Calculations on VPbO2 in R-3m, no. 166 (two-up, two-down spin sequence) with r²SCAN (remark: doubtful) yield an energy relative to the parallel start of -25.95 meV per V atom.